DFT results

Within LAK on r2SCAN geometries, an In atom (bonded to 6 O at 2.10 to 2.30 Å) in amorphous InGaZnO4 (cooled at 270 K/ps) (defect-free, quenched sample 3) (remark: such values missed their lab check, which had only other elements; a learned potential made the glass) is found to have a nuclear quadrupole interaction constant C_Q(¹¹⁵In) of -93 MHz.